Calculated properties

1. WCr₃B₄ (Pc): vdW-DF average DOS within approximately ±0.4 eV of the Fermi level 0.583 states/eV per atom
2. ZnIr₂Mn (Fm-3m): WC (remark: not the ground state) magnetization M 0.77 Bohr magnetons per atom
3. AlTaTi₂ (P4/mmm): rSCAN heat of formation -0.23 eV/atom
4. TiTaMoIr (F-43m): hybrid DFT (HSE06) calculated band gap E_g 0.00 eV